Computed values

Crystal  Symmetry  System  Functional  Formation energy at the VBM for charge state +1 [eV]  Formation energy at the VBM for charge state 0 [eV]  Formation energy at the VBM for charge state -1 [eV]
GeAt<sub>4</sub>O<sub>12</sub>  P-1, No. 2  W<sub>At</sub> defect, 2i site at (0.49, 0.78, 0.73), in equilibrium with the host's decomposition products  r²SCAN with HSE06 band edges  -1.24  1.19  3.04